Relaxed structures from a DFT study of these cases:
- the reaction Al(acnac)2* + F* + Hacnac(g) → Al(acnac)3* + HF(g) (acnac = 4-iminopent-2-en-2-olate) at a top Al atom (originally bonded to 5 F) on α-AlF3(01-12) at its fivefold site
- the reaction Al(acnac)3* → Al vacancy + Al(acnac)3(g) (acnac = 4-iminopent-2-en-2-olate) at a top Al atom (originally bonded to 5 F) on α-AlF3(01-12) at its fivefold site
- the reaction Al* + 3 F* → Al vacancy + AlF3(g) at a top Al atom (originally bonded to 5 F) on α-AlF3(01-12) at its fivefold site
- the reaction Al* + 3 F* + 3 Hacnac(g) → Al vacancy + Al(acnac)3(g) + 3 HF(g) (acnac = 4-iminopent-2-en-2-olate) at a top Al atom (originally bonded to 5 F) on α-AlF3(01-12) at its fivefold site
- the vacancy left by removing a top Al atom (originally bonded to 5 F) and 3 F on α-AlF3(01-12) at its fivefold site
- the etch reaction AlF3(s) + 3 Hacnac(g) → Al(acnac)3(g) + 3 HF(g) (acnac = 4-iminopent-2-en-2-olate) of bulk AlF3 (R-3c)
- a top Al atom (originally bonded to 5 F) carrying 2 acnac (the surface has 2 F fewer; acnac = 4-iminopent-2-en-2-olate) on α-AlF3(01-12) at its fivefold site
- a top Al atom (originally bonded to 5 F) carrying 3 acnac (the surface has 3 F fewer; acnac = 4-iminopent-2-en-2-olate) on α-AlF3(01-12) at its fivefold site

They can include metastable forms and reference structures, such as a clean host or a free molecule. Learned potentials proposed many of the starting structures, and made any amorphous part.

A slab (Al48C15F141H24N3O3), relaxed in r2SCAN+rVV10 with the first 56 atoms held:
234
Lattice="13.872 0 0 0.5614 13.8607 0 0 0 30" pbc="T T F"
F 6.68 0.451 6
F 13.616 0.451 6.001
F 3.353 3.916 6
F 10.285 3.914 6.001
F 6.958 7.379 6.001
F 13.898 7.383 6
F 3.633 10.847 6
F 10.57 10.849 6
F 1.965 0.369 7.363
F 8.901 0.369 7.363
F 3.991 1.794 7.396
F 10.927 1.794 7.397
F 5.574 3.834 7.363
F 12.509 3.834 7.362
F 0.663 5.26 7.395
F 7.6 5.259 7.396
F 2.246 7.3 7.363
F 9.181 7.299 7.362
F 4.272 8.725 7.396
F 11.207 8.725 7.395
F 5.854 10.765 7.363
F 12.791 10.765 7.363
F 0.944 12.19 7.396
F 7.88 12.19 7.396
Al 0.153 0.141 7.579
Al 7.089 0.141 7.579
Al 3.762 3.606 7.579
Al 10.697 3.606 7.58
Al 0.434 7.072 7.579
Al 7.37 7.071 7.579
Al 4.042 10.536 7.579
Al 10.978 10.537 7.579
Al 3.605 0.18 7.966
Al 10.541 0.18 7.967
Al 0.277 3.646 7.966
Al 7.214 3.645 7.967
Al 3.886 7.111 7.966
Al 10.822 7.111 7.965
Al 0.559 10.576 7.966
Al 7.494 10.576 7.966
F 6.93 1.913 8.076
F 13.866 1.913 8.076
F 2.002 3.298 8.083
F 8.938 3.297 8.086
F 3.603 5.378 8.076
F 10.539 5.378 8.075
F 5.611 6.763 8.085
F 12.546 6.763 8.082
F 7.211 8.843 8.075
F 14.147 8.843 8.077
F 2.283 10.227 8.084
F 9.219 10.228 8.083
F 3.883 12.308 8.076
F 10.819 12.308 8.077
F 5.891 13.693 8.084
F 12.827 13.693 8.084
F 4.137 3.335 9.42
F 11.065 3.355 9.442
F 0.823 6.809 9.422
F 7.741 6.802 9.415
F 4.418 10.267 9.428
F 11.371 10.268 9.413
F 1.107 13.728 9.419
F 8.011 13.758 9.47
F 3.311 0.607 9.619
F 10.215 0.582 9.606
F 6.883 4.039 9.624
F 13.856 4.079 9.613
F 3.561 7.545 9.612
F 10.495 7.567 9.597
F 7.171 10.99 9.617
F 14.127 10.995 9.623
F 12.409 0.587 10.848
F 9.039 4.078 10.815
F 11.239 5.503 10.804
F 5.47 0.593 10.946
F 0.693 2.015 10.899
F 2.121 4.053 10.889
F 4.268 5.487 10.87
F 5.728 7.529 10.867
F 12.686 7.548 10.856
F 0.955 8.948 10.913
F 7.871 8.939 10.89
F 2.412 10.992 10.902
F 9.342 10.972 10.863
F 4.557 12.406 10.887
F 11.507 12.405 10.899
F 7.609 2.011 10.99
Al 0.277 0.282 11.126
Al 3.888 3.741 11.125
Al 0.548 7.203 11.132
Al 7.487 7.195 11.124
Al 4.167 10.671 11.139
Al 11.098 10.66 11.116
Al 7.227 0.27 11.233
Al 10.796 3.77 11.228
Al 3.751 0.282 11.348
Al 10.683 0.3 11.324
Al 4.018 7.212 11.336
Al 10.96 7.183 11.306
Al 7.632 10.668 11.348
Al 0.396 3.746 11.353
Al 7.388 3.753 11.38
Al 0.696 10.678 11.359
F 3.5 2.046 11.622
F 10.413 2.024 11.573
F 5.606 3.435 11.624
F 12.557 3.397 11.593
F 7.085 5.516 11.619
F 14.047 5.515 11.627
F 2.267 6.894 11.619
F 9.2 6.888 11.588
F 3.775 8.975 11.623
F 10.723 8.959 11.594
F 5.875 10.346 11.628
F 12.819 10.353 11.624
F 7.386 12.411 11.637
F 14.33 12.44 11.633
F 2.553 13.813 11.602
F 9.514 13.773 11.627
F 3.526 4.229 12.844
F 10.504 4.209 12.835
F 10.761 11.092 12.844
F 13.846 0.749 12.876
F 7.131 7.652 12.868
F 14.107 7.651 12.893
F 3.861 11.134 12.893
F 11.148 0.1 13.042
F 6.959 0.662 12.986
F 11.396 6.929 13.013
F 0.746 3.51 13.125
F 7.853 3.589 13.129
F 4.392 6.946 13.071
F 1.085 10.405 13.1
F 8.003 10.363 13.087
F 4.659 13.856 13.067
F 5.737 4.201 14.161
F 9.312 7.596 14.207
F 9.094 0.701 14.334
F 2.124 0.614 14.388
F 4.311 2.163 14.413
Al 4.044 3.895 14.447
F 2.366 7.535 14.446
F 11.459 9.031 14.426
F 4.498 9.073 14.445
F 12.941 10.979 14.437
F 8.161 12.495 14.409
Al 0.381 0.414 14.51
Al 0.606 7.339 14.539
Al 7.595 7.367 14.496
Al 4.244 10.817 14.539
Al 11.193 10.77 14.47
F 5.998 10.99 14.532
F 1.192 12.533 14.482
F 0.91 5.603 14.588
F 7.937 5.643 14.632
Al 7.367 0.423 14.738
F 11.069 2.253 14.686
Al 10.801 0.469 14.808
F 12.716 4.038 14.841
Al 11.013 7.19 14.776
Al 3.887 0.405 14.881
Al 7.438 3.905 14.919
Al 4.152 7.318 14.889
Al 0.818 10.776 14.929
Al 7.796 10.798 14.901
F 5.62 0.057 15.036
F 7.089 2.172 15.02
F 2.416 3.556 15.049
Al 0.609 3.821 14.954
F 10.654 5.423 14.982
F 11.086 12.457 14.957
F 12.615 0.151 15.09
F 3.888 5.515 15.125
F 12.834 7.017 15.11
F 5.958 7.061 15.081
F 2.615 10.489 15.142
F 9.593 10.48 15.131
F 0.345 2.028 15.209
F 0.515 8.97 15.178
F 7.511 8.984 15.182
F 4.106 12.452 15.153
Al 11.166 3.767 15.802
O 9.195 3.458 16.052
F 6.678 4.328 16.382
F 10.558 7.638 16.351
O 10.509 0.565 16.543
F 3.563 0.83 16.473
F 3.86 7.674 16.504
F 0.492 11.165 16.53
F 7.574 11.195 16.537
N 7.657 0.151 16.617
O 0.539 4.119 16.713
H 7.958 13.046 16.828
N 11.613 5.268 17.222
H 10.731 5.77 17.241
N 12.052 2.717 17.254
C 8.736 3.301 17.324
H 12.833 3.37 17.307
H 2.87 5.633 17.279
H 11.921 11.831 17.412
H 10.167 12.114 17.398
C 0.869 4.973 17.638
H 8.765 5.431 17.554
C 10.835 0.006 17.652
C 7.871 0.812 17.713
C 8.226 2.192 17.936
C 11.107 12.41 17.865
H 2.739 4.035 18.019
C 2.315 5.041 18.012
C 12.402 5.911 18.043
C 8.802 4.54 18.179
C 12.186 1.937 18.307
C 13.81 5.75 18.276
C 11.505 0.733 18.605
H 12.24 7.979 18.575
H 0.37 2.3 18.773
H 9.722 4.554 18.769
H 10.732 7.088 18.771
H 8.06 12.865 18.84
H 7.955 4.573 18.86
C 11.811 7.021 18.879
H 11.09 12.163 18.926
C 7.664 0.067 19.01
H 8.023 2.43 18.975
H 2.46 5.515 18.981
H 0.332 6.396 19.05
C 13.276 2.314 19.284
H 11.75 0.245 19.538
H 6.789 0.479 19.518
H 13.122 3.332 19.649
H 8.52 0.207 19.672
H 12.07 6.869 19.929
H 13.325 1.632 20.128

A slab (Al48C15F141H24N3O3), relaxed in r2SCAN+rVV10 with the first 56 atoms held:
234
Lattice="13.872 0 0 0.5614 13.8607 0 0 0 30" pbc="T T F"
F 6.68 0.451 6
F 13.616 0.451 6.001
F 3.353 3.916 6
F 10.285 3.914 6.001
F 6.958 7.379 6.001
F 13.898 7.383 6
F 3.633 10.847 6
F 10.57 10.849 6
F 1.965 0.369 7.363
F 8.901 0.369 7.363
F 3.991 1.794 7.396
F 10.927 1.794 7.397
F 5.574 3.834 7.363
F 12.509 3.834 7.362
F 0.663 5.26 7.395
F 7.6 5.259 7.396
F 2.246 7.3 7.363
F 9.181 7.299 7.362
F 4.272 8.725 7.396
F 11.207 8.725 7.395
F 5.854 10.765 7.363
F 12.791 10.765 7.363
F 0.944 12.19 7.396
F 7.88 12.19 7.396
Al 0.153 0.141 7.579
Al 7.089 0.141 7.579
Al 3.762 3.606 7.579
Al 10.697 3.606 7.58
Al 0.434 7.072 7.579
Al 7.37 7.071 7.579
Al 4.042 10.536 7.579
Al 10.978 10.537 7.579
Al 3.605 0.18 7.966
Al 10.541 0.18 7.967
Al 0.277 3.646 7.966
Al 7.214 3.645 7.967
Al 3.886 7.111 7.966
Al 10.822 7.111 7.965
Al 0.559 10.576 7.966
Al 7.494 10.576 7.966
F 6.93 1.913 8.076
F 13.866 1.913 8.076
F 2.002 3.298 8.083
F 8.938 3.297 8.086
F 3.603 5.378 8.076
F 10.539 5.378 8.075
F 5.611 6.763 8.085
F 12.546 6.763 8.082
F 7.211 8.843 8.075
F 14.147 8.843 8.077
F 2.283 10.227 8.084
F 9.219 10.228 8.083
F 3.883 12.308 8.076
F 10.819 12.308 8.077
F 5.891 13.693 8.084
F 12.827 13.693 8.084
F 11.057 3.361 9.437
F 0.817 6.816 9.427
F 7.753 6.799 9.415
F 4.423 10.26 9.421
F 11.365 10.282 9.428
F 1.098 13.725 9.419
F 8.033 13.724 9.424
F 4.115 3.35 9.456
F 3.293 0.595 9.615
F 10.21 0.572 9.612
F 6.872 4.072 9.607
F 13.88 4.085 9.613
F 3.566 7.532 9.614
F 10.51 7.563 9.609
F 7.18 11.001 9.618
F 14.126 10.991 9.624
F 9.035 4.087 10.792
F 11.238 5.513 10.816
F 5.466 0.576 10.864
F 12.395 0.584 10.861
F 0.682 2.009 10.891
F 7.62 2.004 10.884
F 4.278 5.476 10.908
F 5.743 7.52 10.859
F 12.685 7.556 10.895
F 0.958 8.948 10.917
F 7.881 8.949 10.885
F 2.413 10.988 10.899
F 9.348 10.989 10.881
F 4.557 12.391 10.864
F 11.49 12.418 10.941
F 2.129 4.045 10.985
Al 0.274 0.279 11.125
Al 7.215 0.275 11.136
Al 0.553 7.203 11.143
Al 7.496 7.195 11.12
Al 4.167 10.663 11.132
Al 11.101 10.663 11.14
Al 3.899 3.726 11.207
Al 10.788 3.785 11.228
Al 3.752 0.261 11.342
Al 10.672 0.315 11.341
Al 7.386 3.744 11.325
Al 4.026 7.202 11.333
Al 10.966 7.186 11.342
Al 7.637 10.677 11.349
Al 0.383 3.745 11.353
Al 0.699 10.675 11.365
F 3.515 2.006 11.63
F 10.388 2.039 11.569
F 5.647 3.39 11.604
F 12.532 3.396 11.556
F 7.104 5.503 11.633
F 14.035 5.519 11.62
F 2.274 6.892 11.624
F 9.203 6.896 11.606
F 3.782 8.972 11.603
F 10.72 8.963 11.616
F 5.885 10.351 11.625
F 12.821 10.356 11.63
F 7.388 12.437 11.632
F 14.328 12.437 11.629
F 2.554 13.799 11.604
F 9.481 13.803 11.633
F 10.47 4.227 12.832
F 13.816 0.736 12.869
F 6.863 0.759 12.888
F 3.691 4.159 12.927
F 7.172 7.683 12.856
F 14.13 7.657 12.903
F 3.858 11.115 12.885
F 10.781 11.094 12.881
F 4.747 13.759 13.044
F 11.091 0.154 13.083
F 7.847 3.441 13.08
F 0.628 3.495 13.101
F 11.354 6.91 13.068
F 4.431 7.009 13.057
F 1.08 10.409 13.109
F 8.034 10.422 13.088
F 4.355 2.041 14.242
F 5.781 4.154 14.208
F 2.127 0.523 14.274
F 9.03 0.655 14.307
F 7.952 5.582 14.347
F 9.343 7.523 14.405
F 6.019 11.005 14.438
Al 0.376 0.4 14.493
Al 7.306 0.452 14.519
F 0.945 5.595 14.534
Al 0.636 7.332 14.547
Al 7.618 7.338 14.473
F 2.382 7.597 14.467
F 11.442 9.023 14.483
F 4.541 9.072 14.496
Al 4.268 10.814 14.527
Al 11.2 10.756 14.514
F 12.945 10.966 14.484
F 1.135 12.525 14.51
F 8.131 12.564 14.483
Al 4.07 3.783 14.679
Al 3.883 0.407 14.837
F 10.951 2.296 14.824
F 2.357 3.391 14.775
Al 7.411 3.913 14.78
Al 10.757 0.491 14.874
Al 0.663 3.82 14.929
F 12.795 3.962 14.934
Al 11.066 7.094 14.883
Al 4.153 7.301 14.869
Al 7.776 10.789 14.915
F 3.808 5.563 14.992
Al 0.823 10.759 14.954
F 11.11 12.46 15.02
F 12.569 0.208 15.091
F 6 6.985 15.068
F 12.881 6.965 15.094
F 7.491 8.97 15.123
F 2.636 10.505 15.125
F 9.572 10.517 15.144
F 4.187 12.449 15.147
F 5.712 0.172 15.181
F 0.419 1.984 15.207
F 7.327 2.148 15.172
F 10.768 5.33 15.161
F 0.513 8.963 15.193
Al 11.369 3.679 16.05
F 4.383 3.552 16.332
H 6.078 5.083 16.281
F 3.444 0.804 16.405
N 6.942 4.586 16.475
F 3.967 7.621 16.515
F 10.776 7.582 16.469
F 7.493 11.151 16.526
O 10.147 0.569 16.556
F 0.565 11.148 16.564
O 9.682 3.569 16.771
N 1.087 4.115 16.805
H 1.948 3.578 16.912
N 12.47 2.316 17.137
H 13.325 2.874 17.173
O 12.11 4.841 17.25
H 9.854 12.077 17.388
C 1.154 5.149 17.643
C 11.149 13.771 17.594
C 12.719 1.215 17.802
C 7.033 4.452 17.779
C 12.621 5.781 17.929
H 2.956 6.238 17.895
H 0.649 0.069 17.969
C 9.336 3.501 18.024
C 13.994 6.043 17.977
C 11.814 0.161 18.142
H 0.912 1.818 18.11
H 5.335 5.749 18.059
H 3.12 4.518 18.225
C 10.214 12.757 18.163
C 2.459 5.373 18.349
C 0.233 1.004 18.356
C 8.081 3.846 18.48
H 10.686 6.446 18.546
H 9.325 13.274 18.537
C 5.917 5.009 18.608
H 0.414 6.853 18.635
H 10.552 2.007 18.938
H 5.248 4.185 18.87
C 11.72 6.537 18.863
H 11.994 7.59 18.903
H 12.722 13.342 18.909
H 11.241 3.614 19.004
H 10.66 12.191 18.978
C 10.308 3.061 19.073
H 0.192 0.89 19.442
H 2.312 5.593 19.407
H 7.932 3.77 19.547
H 6.292 5.449 19.531
H 11.835 6.12 19.869
H 9.879 3.194 20.062

A slab (Al48C15F141H24N3O3), relaxed in r2SCAN+rVV10 with the first 56 atoms held:
234
Lattice="13.872 0 0 0.5614 13.8607 0 0 0 30" pbc="T T F"
F 6.68 0.451 6
F 13.616 0.451 6.001
F 3.353 3.916 6
F 10.285 3.914 6.001
F 6.958 7.379 6.001
F 13.898 7.383 6
F 3.633 10.847 6
F 10.57 10.849 6
F 1.965 0.369 7.363
F 8.901 0.369 7.363
F 3.991 1.794 7.396
F 10.927 1.794 7.397
F 5.574 3.834 7.363
F 12.509 3.834 7.362
F 0.663 5.26 7.395
F 7.6 5.259 7.396
F 2.246 7.3 7.363
F 9.181 7.299 7.362
F 4.272 8.725 7.396
F 11.207 8.725 7.395
F 5.854 10.765 7.363
F 12.791 10.765 7.363
F 0.944 12.19 7.396
F 7.88 12.19 7.396
Al 0.153 0.141 7.579
Al 7.089 0.141 7.579
Al 3.762 3.606 7.579
Al 10.697 3.606 7.58
Al 0.434 7.072 7.579
Al 7.37 7.071 7.579
Al 4.042 10.536 7.579
Al 10.978 10.537 7.579
Al 3.605 0.18 7.966
Al 10.541 0.18 7.967
Al 0.277 3.646 7.966
Al 7.214 3.645 7.967
Al 3.886 7.111 7.966
Al 10.822 7.111 7.965
Al 0.559 10.576 7.966
Al 7.494 10.576 7.966
F 6.93 1.913 8.076
F 13.866 1.913 8.076
F 2.002 3.298 8.083
F 8.938 3.297 8.086
F 3.603 5.378 8.076
F 10.539 5.378 8.075
F 5.611 6.763 8.085
F 12.546 6.763 8.082
F 7.211 8.843 8.075
F 14.147 8.843 8.077
F 2.283 10.227 8.084
F 9.219 10.228 8.083
F 3.883 12.308 8.076
F 10.819 12.308 8.077
F 5.891 13.693 8.084
F 12.827 13.693 8.084
F 4.127 3.326 9.411
F 11.066 3.356 9.444
F 0.833 6.813 9.422
F 4.416 10.269 9.433
F 11.372 10.282 9.419
F 1.101 13.733 9.426
F 8.026 13.712 9.412
F 7.727 6.823 9.453
F 3.273 0.595 9.616
F 10.207 0.595 9.603
F 6.883 4.049 9.614
F 13.854 4.076 9.615
F 3.593 7.544 9.62
F 10.517 7.574 9.6
F 7.176 10.974 9.623
F 14.134 10.997 9.626
F 5.441 0.572 10.847
F 9.04 4.061 10.813
F 11.262 5.508 10.799
F 12.398 0.598 10.855
F 0.685 2.016 10.914
F 7.596 1.984 10.874
F 2.117 4.045 10.89
F 4.28 5.477 10.871
F 5.748 7.522 10.942
F 12.709 7.567 10.856
F 7.884 8.936 10.949
F 0.969 8.96 10.922
F 2.414 10.998 10.919
F 9.346 10.988 10.871
F 4.544 12.402 10.9
F 11.495 12.425 10.898
Al 0.266 0.288 11.132
Al 7.201 0.262 11.117
Al 3.887 3.735 11.114
Al 0.564 7.21 11.132
Al 4.168 10.661 11.147
Al 11.099 10.672 11.126
Al 10.793 3.788 11.232
Al 7.509 7.176 11.209
Al 3.737 0.276 11.341
Al 10.667 0.315 11.319
Al 10.982 7.192 11.314
Al 7.386 3.719 11.362
Al 0.388 3.753 11.356
Al 4.037 7.202 11.352
Al 0.697 10.687 11.369
Al 7.639 10.662 11.359
F 3.499 2.033 11.622
F 10.403 2.036 11.582
F 5.601 3.388 11.574
F 12.55 3.401 11.598
F 7.097 5.469 11.628
F 14.052 5.521 11.628
F 2.283 6.884 11.607
F 9.238 6.865 11.588
F 3.779 8.97 11.634
F 10.729 8.976 11.599
F 5.88 10.354 11.639
F 12.82 10.371 11.633
F 7.377 12.427 11.608
F 14.323 12.452 11.635
F 2.543 13.818 11.627
F 9.476 13.793 11.601
F 3.528 4.215 12.83
F 10.498 4.236 12.839
F 6.805 0.703 12.855
F 13.811 0.755 12.893
F 14.178 7.662 12.897
F 3.865 11.122 12.904
F 10.782 11.158 12.857
F 11.12 0.124 13.05
F 11.469 6.944 12.999
F 7.227 7.607 12.951
F 7.833 3.333 13.08
F 0.718 3.508 13.133
F 4.37 6.935 13.094
F 1.068 10.451 13.123
F 8.039 10.465 13.099
F 4.693 13.855 13.074
F 5.75 4.074 14.028
F 9.002 0.661 14.138
F 7.855 5.484 14.194
F 9.408 7.59 14.192
F 11.501 9.091 14.33
F 2.1 0.58 14.379
F 4.326 2.121 14.422
Al 4.077 3.865 14.421
Al 0.331 0.439 14.528
Al 7.289 0.416 14.475
Al 0.656 7.348 14.546
F 2.411 7.515 14.542
F 4.516 9.065 14.52
Al 4.269 10.806 14.543
Al 11.204 10.812 14.484
F 6.012 11.017 14.49
F 12.946 11.031 14.525
F 8.153 12.548 14.544
F 0.935 5.595 14.572
Al 7.718 7.239 14.65
F 1.111 12.571 14.556
F 10.909 2.324 14.693
Al 10.699 0.527 14.793
Al 11.079 7.267 14.771
Al 3.867 0.394 14.887
Al 7.437 3.897 14.865
F 12.742 4.02 14.9
Al 4.218 7.277 14.924
Al 7.788 10.746 14.931
F 2.431 3.504 14.977
Al 0.623 3.845 14.961
F 10.768 5.506 15.013
Al 0.825 10.785 14.971
F 11.091 12.514 15.014
F 5.671 0.111 15.128
F 12.519 0.278 15.132
F 3.929 5.453 15.147
F 5.976 6.994 15.062
F 12.898 7.026 15.078
F 7.514 8.981 15.099
F 2.631 10.526 15.135
F 0.38 2.034 15.249
F 7.241 2.041 15.154
F 0.549 8.986 15.173
F 9.612 10.518 15.151
F 4.149 12.457 15.159
Al 11.147 3.889 15.815
H 9.186 2.653 16.242
N 9.156 3.678 16.228
O 8.31 6.61 16.245
F 6.492 4.211 16.256
O 9.919 0.675 16.415
F 10.832 7.796 16.357
F 3.519 0.834 16.472
F 3.959 7.594 16.562
F 0.577 11.141 16.591
F 7.526 11.099 16.556
N 0.856 4.1 16.865
H 1.679 3.53 17.047
N 12.088 2.508 17.124
H 12.948 3.06 17.168
O 11.752 4.973 17.197
H 9.695 12.14 17.258
C 10.233 0.091 17.548
C 8.099 6.431 17.466
C 8.81 4.006 17.552
C 0.907 5.156 17.689
H 2.862 6.003 17.721
C 12.263 1.498 17.933
C 12.339 5.825 17.926
H 6.336 7.476 17.931
H 7.778 8.479 17.938
C 13.733 6.025 18.011
C 9.846 12.905 18.021
H 8.073 2.102 18.111
C 8.459 5.22 18.099
H 0.271 0.524 18.245
C 7.391 7.5 18.229
H 8.861 13.356 18.177
C 11.339 0.451 18.255
C 2.22 5.405 18.379
H 10.636 7.013 18.363
H 9.762 2.356 18.523
C 8.786 2.843 18.489
H 0.312 2.269 18.576
H 2.74 4.465 18.574
C 13.58 1.368 18.659
H 14.017 6.831 18.673
C 11.485 6.59 18.892
H 10.169 12.439 18.949
H 12.146 13.718 19.126
H 8.256 5.192 19.161
H 2.103 5.95 19.313
H 7.455 7.364 19.307
H 12.04 7.379 19.394
H 8.49 3.129 19.495
H 11.11 5.886 19.642
H 13.414 1.139 19.713

A slab (Al48C15F141H24N3O3), relaxed in r2SCAN+rVV10 with the first 56 atoms held:
234
Lattice="13.872 0 0 0.5614 13.8607 0 0 0 30" pbc="T T F"
F 6.68 0.451 6
F 13.616 0.451 6.001
F 3.353 3.916 6
F 10.285 3.914 6.001
F 6.958 7.379 6.001
F 13.898 7.383 6
F 3.633 10.847 6
F 10.57 10.849 6
F 1.965 0.369 7.363
F 8.901 0.369 7.363
F 3.991 1.794 7.396
F 10.927 1.794 7.397
F 5.574 3.834 7.363
F 12.509 3.834 7.362
F 0.663 5.26 7.395
F 7.6 5.259 7.396
F 2.246 7.3 7.363
F 9.181 7.299 7.362
F 4.272 8.725 7.396
F 11.207 8.725 7.395
F 5.854 10.765 7.363
F 12.791 10.765 7.363
F 0.944 12.19 7.396
F 7.88 12.19 7.396
Al 0.153 0.141 7.579
Al 7.089 0.141 7.579
Al 3.762 3.606 7.579
Al 10.697 3.606 7.58
Al 0.434 7.072 7.579
Al 7.37 7.071 7.579
Al 4.042 10.536 7.579
Al 10.978 10.537 7.579
Al 3.605 0.18 7.966
Al 10.541 0.18 7.967
Al 0.277 3.646 7.966
Al 7.214 3.645 7.967
Al 3.886 7.111 7.966
Al 10.822 7.111 7.965
Al 0.559 10.576 7.966
Al 7.494 10.576 7.966
F 6.93 1.913 8.076
F 13.866 1.913 8.076
F 2.002 3.298 8.083
F 8.938 3.297 8.086
F 3.603 5.378 8.076
F 10.539 5.378 8.075
F 5.611 6.763 8.085
F 12.546 6.763 8.082
F 7.211 8.843 8.075
F 14.147 8.843 8.077
F 2.283 10.227 8.084
F 9.219 10.228 8.083
F 3.883 12.308 8.076
F 10.819 12.308 8.077
F 5.891 13.693 8.084
F 12.827 13.693 8.084
F 4.124 3.339 9.425
F 11.061 3.35 9.441
F 0.835 6.803 9.41
F 7.727 6.82 9.45
F 4.42 10.267 9.426
F 11.379 10.267 9.408
F 1.102 13.732 9.422
F 8.01 13.748 9.46
F 3.306 0.606 9.618
F 10.216 0.582 9.607
F 6.877 4.041 9.62
F 13.86 4.073 9.618
F 3.588 7.541 9.619
F 10.489 7.58 9.589
F 7.17 10.981 9.617
F 14.119 11.008 9.617
F 9.037 4.067 10.817
F 11.241 5.499 10.795
F 12.693 7.552 10.821
F 9.35 10.977 10.847
F 5.464 0.594 10.947
F 12.405 0.588 10.863
F 0.687 2.018 10.916
F 2.11 4.056 10.907
F 4.267 5.483 10.888
F 5.742 7.533 10.933
F 7.877 8.934 10.936
F 0.961 8.957 10.883
F 2.412 10.997 10.891
F 4.556 12.409 10.884
F 11.511 12.407 10.896
F 7.603 2.001 10.95
Al 0.275 0.285 11.131
Al 3.877 3.741 11.136
Al 0.556 7.208 11.109
Al 4.169 10.671 11.136
Al 11.101 10.662 11.105
Al 7.222 0.27 11.218
Al 10.789 3.768 11.226
Al 7.497 7.186 11.201
Al 3.745 0.284 11.348
Al 10.678 0.3 11.325
Al 10.967 7.186 11.276
Al 0.699 10.683 11.344
Al 7.636 10.668 11.34
Al 0.387 3.75 11.374
Al 7.375 3.739 11.366
Al 4.03 7.211 11.354
F 3.487 2.044 11.622
F 10.409 2.02 11.58
F 5.593 3.419 11.613
F 12.546 3.398 11.588
F 7.089 5.491 11.629
F 14.041 5.526 11.625
F 2.27 6.897 11.61
F 9.228 6.872 11.59
F 3.772 8.978 11.626
F 10.735 8.964 11.592
F 5.877 10.353 11.631
F 12.823 10.355 11.623
F 7.383 12.416 11.621
F 14.327 12.441 11.633
F 2.548 13.809 11.604
F 9.51 13.771 11.625
F 10.507 4.196 12.841
F 10.775 11.108 12.84
F 13.845 0.743 12.886
F 3.499 4.215 12.86
F 14.125 7.687 12.853
F 3.852 11.14 12.88
F 6.965 0.675 12.974
F 11.438 6.939 12.972
F 7.216 7.587 12.962
F 4.078 0.007 13.072
F 11.125 0.089 13.057
F 7.818 3.497 13.1
F 4.398 6.935 13.085
F 1.081 10.417 13.091
F 8.046 10.414 13.061
F 0.689 3.514 13.157
F 5.693 4.182 14.14
F 9.381 7.672 14.19
F 2.113 0.651 14.415
F 9.091 0.719 14.372
F 2.403 7.557 14.421
F 4.557 9.085 14.428
F 8.189 12.509 14.394
Al 0.38 0.436 14.523
F 4.282 2.167 14.46
Al 3.997 3.903 14.478
F 0.927 5.608 14.537
F 7.947 5.567 14.456
Al 0.663 7.336 14.477
F 11.507 9.055 14.45
Al 4.266 10.817 14.516
Al 11.206 10.795 14.459
F 12.955 11.012 14.476
F 6.007 11.072 14.491
F 1.208 12.543 14.521
Al 7.346 0.432 14.721
Al 11.037 7.223 14.699
Al 7.678 7.324 14.674
Al 10.795 0.446 14.825
F 11.06 2.256 14.76
Al 3.876 0.402 14.893
Al 7.381 3.913 14.866
F 12.666 4.101 14.901
F 10.584 5.476 14.922
Al 4.197 7.32 14.906
Al 0.856 10.768 14.91
Al 7.792 10.814 14.856
F 5.612 0.046 15.013
F 7.066 2.171 15.044
Al 0.573 3.851 15.021
F 12.868 7.018 15.008
F 11.07 12.456 15.001
F 12.612 0.125 15.076
F 2.374 3.552 15.081
F 5.971 7.03 15.106
F 0.522 8.958 15.148
F 7.451 9.063 15.061
F 2.637 10.461 15.107
F 9.618 10.463 15.133
F 4.08 12.448 15.139
F 0.285 2.04 15.248
F 3.871 5.52 15.16
Al 11.074 3.92 15.776
O 9.157 3.486 16.063
F 6.669 4.371 16.341
F 3.578 0.772 16.501
O 8.286 7.185 16.485
F 3.868 7.748 16.493
F 0.573 11.083 16.541
F 7.609 11.178 16.514
N 7.648 0.113 16.587
N 10.582 0.563 16.699
F 0.544 4.247 16.681
C 10.681 7.547 16.707
H 10.44 1.556 16.829
H 8.014 12.987 16.775
H 10.911 8.583 16.993
N 11.759 5.414 17.128
O 11.608 2.896 17.216
C 9.272 7.387 17.198
C 8.733 3.265 17.339
C 11.725 6.69 17.316
H 12.88 12.186 17.333
H 12.621 5.015 17.497
H 13.174 8.258 17.47
H 11.143 11.971 17.627
C 11.245 0.131 17.745
C 7.92 0.743 17.681
C 8.234 2.135 17.924
H 8.081 5.169 17.888
C 12.031 12.529 17.934
C 12.842 7.384 18.036
H 9.822 4.916 18.139
C 8.836 4.462 18.228
H 13.69 6.721 18.21
C 12.012 2.385 18.333
C 9.016 7.64 18.649
C 11.788 1.058 18.67
H 13.695 3.615 18.733
H 9.072 8.726 18.783
H 8.241 12.755 18.77
H 8.022 7.31 18.938
H 8.073 2.329 18.977
H 12.481 7.764 18.997
H 12.266 12.302 18.973
C 8.451 13.806 18.961
C 12.804 3.259 19.256
H 8.651 4.223 19.273
H 9.786 7.195 19.279
H 8.848 0.042 19.479
H 12.209 4.13 19.544
H 7.122 0.344 19.627
H 12.213 0.693 19.595
H 13.104 2.723 20.153
